{"compound": "beta-Ga2O3", "space_group": "C2/m", "system": "In on Ga's site, charge 0, on the Ga site with 6 O at 1.94 to 2.07 Å", "method": "DFT (r2SCAN)", "remark": "such values missed their lab check, which had only other elements", "mean initial-state Ga 2p binding energy shift of 2 atoms at 3.1 Å from the defect centre, relative to the pristine crystal [eV]": -0.04, "mean initial-state Ga 2p binding energy shift of 2 atoms at 3.2 Å from the defect centre, relative to the pristine crystal [eV]": 0.01, "mean initial-state Ga 2p binding energy shift of 3 atoms at 3.3 Å from the defect centre, relative to the pristine crystal [eV]": 0.00, "Ga 2p binding energy shift relative to defect-free bulk in the initial-state approximation (single atom 3.4 Å from the defect centre) [eV]": -0.04, "Ga 2p binding energy shift relative to defect-free bulk in the initial-state approximation (single atom 4.6 Å from the defect centre) [eV]": 0.06}
{"compound": "gallium nitride", "system": "Si on the Ga site (SiGa), q = +1", "method": "DFT (r2SCAN)", "remark": "such values missed their lab check, which had only other elements", "mean initial-state Ga 2p binding energy shift of 12 atoms at 3.2 Å from the defect centre, relative to the pristine crystal [eV]": 0.51}
{"compound": "gallium arsenide", "system": "defect pair of Si on the As site and a Ga-site vacancy (SiAs–VGa), q = -2", "method": "DFT (r2SCAN)", "remark": "such values missed their lab check, which had only other elements; one k-point can split like atoms by about 0.3 eV", "mean initial-state Ga 2p binding energy shift of 3 atoms at 3.0 Å from the defect centre, relative to the pristine crystal [eV]": -0.67, "mean initial-state Ga 2p binding energy shift of 3 atoms at 4.1 Å from the defect centre, relative to the pristine crystal [eV]": -0.63, "mean initial-state Ga 2p binding energy shift of 2 atoms at 4.2 Å from the defect centre, relative to the pristine crystal [eV]": -0.64, "mean initial-state Ga 2p binding energy shift of 3 atoms at 4.9 Å from the defect centre, relative to the pristine crystal [eV]": -0.46}